First-principles data

We ran r2SCAN+rVV10 on the reaction O-H* + SiH3(NiPr2) → O-SiH3* + HNiPr2 (first ligand exchange) on α-Al2O3(0001) with a hydroxylated surface: terminal OH 5.1 nm⁻², bridging OH 5.1 nm⁻² (1.37 nm² simulation cell) and found that its length of the new Si-O bond in the product is 1.62 Å.